Simulation summary

compound & symmetry & functional & mean atomic volume [Å³/atom] \\
\hline
Li₂CsTeCl & I4mm & DFT-LDA & 26.4 \\